{"compound": "Ni2GeSi", "space_group": "Pmn2_1, no. 31", "method": "PBEsol", "distance from Ge to its farthest first-shell neighbor [Å]": 2.746}
{"compound": "V5Ga2As", "space_group": "Pbam, no. 55", "method": "PBE", "atomic volume [Å³ per atom]": 14.0}